Simulation summary

[r2SCAN] Mg4HfSnO8 (space group P2/m): mean distance from the Mg site to its 6 nearest neighbours = 2.141 Å